According to PET-MAD (a learned potential), Si migration along the Si⁰-Si²⁺-O path at the Si(110)/SiO₂ interface under +3.0% strain (model D, entry 25, Si-Si bond length 2.35 Å, Si-O-Si bond angle 134°) has an energy change in the hop of -0.581 eV and a migration barrier of 0.317 eV.